Computed values

| crystal | symmetry | system | method | result |
|---|---|---|---|---|
| NaBiHf$_2$O$_6$ (sodium bismuth hafnium oxide) | R3, rhombohedral | - | HSE06 | calculated smallest direct band-gap energy E$_g$,dir 4.38 eV |
| Ba7O4I6 | P-1 | - | r2SCAN+rVV10 | volume 36.4 Å^3/atom |
| TaNb4Si2B | Ima2 | no spin | PBE | ΔE$_f$ -0.68 eV atom⁻¹ |
| PbCr2S4 | Fd-3m | - | r2SCAN | magnetic moment 0.86 μB/atom |